Computed values

crystal  space group  method  remark  energy of mixing from ZnN6 and CdN6 in the C2 structure [meV/atom]
CdZnN₁₂  #1  PET-OMAD-S (machine-learned potential)  doubtful: the cell and its end members may not have kept one structure  0.434